DFT results

Au5GaP (P4/mmm)
functional: hybrid DFT (HSE06)
electronic density of states near the Fermi level (within about 0.2 eV): 0.283 states/eV per atom